{"formula": "Sn6GeSi5", "sg": "Pm, #6", "case": "Ga_Si defect (site 3 of 5), 1-in-10 replacement", "xc": "SG4", "remark": "doubtful: it includes the strain energy of another functional's geometry", "substitution energy [eV]": -0.1}
{"formula": "In8N3P2As3", "sg": "Pm, #6", "case": "Se_P defect (site 2 of 2), 1-in-4 replacement", "xc": "HSE06", "remark": "doubtful: it includes the strain energy of another functional's geometry", "substitution energy [eV]": -1.0}
{"formula": "Hf6CuZn5", "sg": "C2/m, #12", "case": "Ga_Zn defect (site 1 of 3), 1-in-10 replacement", "xc": "PET-OMat-S (machine-learned potential)", "substitution energy [eV]": -0.5}
{"formula": "auricupride (AuCu3)", "case": "Be_Au defect, 1-in-8 replacement", "xc": "HSE06", "substitution energy [eV]": 0.8}
{"formula": "La3MnGaS7", "sg": "P6_3, #173", "case": "As_S defect (site 1 of 3), 1-in-14 replacement", "xc": "BEEF-vdW", "remark": "not the ground state; doubtful: it includes the strain energy of another functional's geometry", "substitution energy [eV]": 2.8}
{"formula": "chalcopyrite AgAlS2", "sg": "I-42d", "case": "Er substituting for Ag, 1 in 8", "xc": "PET-OMat-S (machine-learned potential)", "substitution energy [eV]": -0.6}
{"formula": "ScCoBN", "sg": "P4/nmm", "case": "Bi substituting for Sc, 1 in 8", "xc": "r2SCAN", "substitution energy [eV]": 7.0}
{"formula": "ZrNb2MoS8", "sg": "P3m1, #156", "case": "Bi_Nb defect (site 1 of 2), 1-in-6 replacement", "xc": "SevenNet-l3i5 (machine-learned potential)", "remark": "doubtful: it includes the strain energy of another functional's geometry", "substitution energy [eV]": 3.9}
{"formula": "HfNi2Si2", "sg": "I4/mmm", "case": "Li substituting for Ni, 1 in 10", "xc": "PBEsol", "substitution energy [eV]": 1.0}
{"formula": "Ga6P5Sb", "sg": "Cm, #8", "case": "Cd_Ga defect (site 1 of 4), 1-in-18 replacement", "xc": "PBEsol", "substitution energy [eV]": 1.0}
{"formula": "TiNbCo6", "sg": "P-6m2", "case": "W substituting for Nb, 1 in 6", "xc": "r2SCAN+SOC", "remark": "doubtful: it includes the strain energy of another functional's geometry", "substitution energy [eV]": 0.2}
{"formula": "Co2AuSn4", "sg": "R-3m", "case": "Cu substituting for Co, 1 in 8", "xc": "PBEsol", "substitution energy [eV]": 0.1}
{"formula": "Li4CuBr5", "sg": "R3m, #160", "case": "Cl_Br defect (site 3 of 5), 1-in-15 replacement", "xc": "PBEsol", "substitution energy [eV]": -0.2}
{"formula": "β-molybdenum diboride", "sg": "R-3m, #166", "case": "Mn_Mo defect, 1-in-8 replacement", "xc": "BEEF-vdW", "remark": "doubtful: it includes the strain energy of another functional's geometry", "substitution energy [eV]": 0.8}
{"formula": "CrPt6Ga", "sg": "P4/mmm", "case": "Cd substituting for Ga, 1 in 4", "xc": "PBEsol", "substitution energy [eV]": 0.9}
{"formula": "Ba2Au2SnAs", "sg": "P-6m2, #187", "case": "Ge_As defect, 1-in-4 replacement", "xc": "LDA", "remark": "doubtful: it includes the strain energy of another functional's geometry", "substitution energy [eV]": 0.9}
{"formula": "Ti2GaC MAX phase", "sg": "P63/mmc", "case": "Ir substituting for Ga, 1 in 8", "xc": "PBEsol", "substitution energy [eV]": 1.1}
{"formula": "La3Cu3Bi4", "sg": "I-43d, #220", "case": "As_Bi defect, 1-in-16 replacement", "xc": "r2SCAN", "substitution energy [eV]": -0.4}
{"formula": "thortveitite-type YPS", "case": "Rh_Si defect, 1-in-6 replacement", "xc": "vdW-DF-C09", "remark": "doubtful: it includes the strain energy of another functional's geometry", "substitution energy [eV]": 9.2}
{"formula": "Sn3Ge7Si2", "sg": "Cm", "case": "As substituting for Ge (site 3 of 7), 1 in 21", "xc": "HSE06", "remark": "doubtful: it includes the strain energy of another functional's geometry", "substitution energy [eV]": 0.6}
{"formula": "Ba2Pt4Ga3Sb", "sg": "C222, #21", "case": "Sr_Ba defect, 1-in-6 replacement", "xc": "HSE06", "substitution energy [eV]": -0.1}
{"formula": "Cs2GeSb2", "sg": "C2/c, #15", "case": "Pb_Ge defect, 1-in-6 replacement", "xc": "vdW-DF", "remark": "doubtful: it includes the strain energy of another functional's geometry", "substitution energy [eV]": 0.3}
{"formula": "ScPtGa", "sg": "P31m, #157", "case": "Ge_Ga defect, 1-in-9 replacement", "xc": "r2SCAN", "substitution energy [eV]": 0.0}
{"formula": "β-Ge3N4", "sg": "P63/m", "case": "Fe substituting for Ge, 1 in 18", "xc": "MACE-MPA-0 (machine-learned potential)", "substitution energy [eV]": 1.8}
{"formula": "HfSnS2Se2", "sg": "C2", "case": "Cl substituting for S (3-fold site), 1 in 8", "xc": "HSE06", "remark": "doubtful: it includes the strain energy of another functional's geometry", "substitution energy [eV]": -0.7}
{"formula": "In3AlAs4", "sg": "I-42m", "case": "Te substituting for As, 1 in 16", "xc": "N12", "remark": "doubtful: it includes the strain energy of another functional's geometry", "substitution energy [eV]": 0.6}
{"formula": "MnNi3S4", "sg": "P-43m, #215", "case": "Sb_Mn defect, 1-in-4 replacement", "xc": "HSE06", "remark": "doubtful: it includes the strain energy of another functional's geometry", "substitution energy [eV]": 3.5}
{"formula": "cubic zirconium(III) nitride", "case": "O_N defect, 1-in-16 replacement", "xc": "r2SCAN", "substitution energy [eV]": -1.5}
{"formula": "Nb2SC MAX phase", "case": "Te_S defect, 1-in-8 replacement", "xc": "PBEsol", "substitution energy [eV]": 2.6}
{"formula": "In3GaSe2S2", "sg": "P3m1", "case": "Sn substituting for In (site 4 of 6), 1 in 18", "xc": "HSE06+D3(BJ)", "remark": "doubtful: it includes the strain energy of another functional's geometry", "substitution energy [eV]": 1.7}
{"formula": "Nb5Ir7", "sg": "Pmm2, #25", "case": "Cu_Ir defect (site 5 of 5), 1-in-14 replacement", "xc": "MACE-MPA-0 (machine-learned potential)", "substitution energy [eV]": 1.0}
{"formula": "CaAl2Si2", "sg": "P6_3/mmc, #194", "case": "As_Si defect, 1-in-12 replacement", "xc": "r2SCAN+SOC", "substitution energy [eV]": -1.1}